{"compound": "SnNiO₃", "space_group": "R3̄, rhombohedral", "system": "under uniaxial strain of -0.75% in the [112̄0] direction", "method": "r2SCAN", "remark": "without LO-TO splitting", "highest-frequency Γ mode without LO–TO splitting [1/cm]": 629}
{"compound": "GaTa₈", "space_group": "I4/mmm, tetragonal", "method": "PBEsol", "remark": "without LO-TO splitting", "highest-frequency Γ mode without LO–TO splitting [1/cm]": 187}
{"compound": "Ta₄N₃", "space_group": "I4/mmm, tetragonal", "system": "under uniaxial strain of +0.8% in the [001] direction", "method": "PBEsol", "remark": "without LO-TO splitting", "highest-frequency Γ mode without LO–TO splitting [1/cm]": 625}
{"compound": "Na4KI5", "space_group": "Immm", "method": "HSE06", "remark": "without LO-TO splitting", "highest-frequency Γ mode without LO–TO splitting [1/cm]": 152}
{"compound": "NiFe₃", "space_group": "P6₃/mmc, hexagonal", "method": "r2SCAN", "remark": "not the ground state; without LO-TO splitting", "highest-frequency Γ mode without LO–TO splitting [1/cm]": 305}
{"compound": "MoAl", "space_group": "Cmmm", "method": "PET-OMAD-S (machine-learned potential)", "remark": "without LO-TO splitting", "highest-frequency Γ mode without LO–TO splitting [1/cm]": 363}
{"compound": "SnGeSi₄", "space_group": "P3m1, trigonal", "method": "r2SCAN", "remark": "without LO-TO splitting", "highest-frequency Γ mode without LO–TO splitting [1/cm]": 492}
{"compound": "Sn₃GeS₂Se₆", "space_group": "P3m1, trigonal", "system": "under biaxial strain of +1.6% in the (0001) plane", "method": "r2SCAN+D3(BJ)", "remark": "without LO-TO splitting", "highest-frequency Γ mode without LO–TO splitting [1/cm]": 321}
{"compound": "PtSn₂S₄Se₂", "space_group": "C2/m, monoclinic", "system": "(100) in-plane biaxial strain of +1%, no out-of-plane cell relaxation", "method": "r2SCAN+D3(BJ)", "remark": "without LO-TO splitting", "highest-frequency Γ mode without LO–TO splitting [1/cm]": 323}
{"compound": "AuKCsSb", "space_group": "P2₁/m, monoclinic", "system": "under an applied pressure of 2 GPa", "method": "r2SCAN+D4", "remark": "without LO-TO splitting", "highest-frequency Γ mode without LO–TO splitting [1/cm]": 190}
{"compound": "In2GeF4", "space_group": "I4/mmm", "method": "rVV10", "remark": "without LO-TO splitting", "highest-frequency Γ mode without LO–TO splitting [1/cm]": 343}
{"compound": "SnSi₅C₂", "space_group": "Amm2, orthorhombic", "method": "PET-OMAD-S (machine-learned potential)", "remark": "without LO-TO splitting", "highest-frequency Γ mode without LO–TO splitting [1/cm]": 723}